First-principles data

We ran r²SCAN on the (114) face of Cu₄Pr₃Si₄ (Immm, no. 71) and found that its workfunction is 3.68 eV.
When BiSc₄S₂ (Cmcm, no. 63) is calculated with r²SCAN, the average interband ε2 from 800 to 2500 nm is 32.9, the spectrally averaged (700–1350 nm) volume-normalised absorption of a small nanosphere in water is 7.8 μm² per μm³ and the spectrally averaged (400–700 nm) volume-normalised absorption of a small nanosphere in water is 21.6 μm² per μm³.
When Ga₃BN₄ (Cm, no. 8) is calculated with HSE06, the calculated minimum direct band gap is 3.64 eV.
When Cu₂B₂Se₃S (C2, no. 5) is calculated with r2SCANh, the static dielectric constant is 9.0.
When AgP2 (P21/c) is calculated with r²SCAN, the bulk modulus K is 72 GPa.
When In₄Ba₃O₉ (R32, no. 155) (wavelength: 589) is calculated with HSE06 with independent particles, at long wavelengths, the n(0) (HSE06, IPA) is 1.957 and the long-wavelength birefringence in the independent-particle approximation with HSE06 bands is 0.047.
We ran r2SCAN with the coupling to phonons on InAg₂Y₆ (Immm, no. 71) and found that its r2SCAN Sommerfeld coefficient is 28.15 mJ/(mol K²).
We ran HSE06 on Ca₃Tl₂I₈ (R3̄m, no. 166) and found that its calculated minimum direct band gap is 4.39 eV and its calculated Eg (with SOC) is 3.75 eV.
We ran r²SCAN on Tm4GaS2 (Cmcm) and found that its volume per atom is 22.6 A^3/atom.
We ran r²SCAN on HfMn6Ga2Sn4 (P6/mmm) and found that its modulus of rigidity is 58 GPa and its Young modulus is 141 GPa.
We ran r2SCAN+D4 on trigonal iridium ditelluride and found that its formation enthalpy is -0.31 eV/atom.
When Ta₂Se₃ (P2₁/m, no. 11) is calculated with G₀W₀@r2SCAN, the G0W0/r2SCAN relative band narrowing at EF is -1 %, the G0W0 occupied bandwidth (r2SCAN starting point) is 7.49 eV and the Fermi-level renormalisation factor Z from single-shot GW on r²SCAN is 0.684.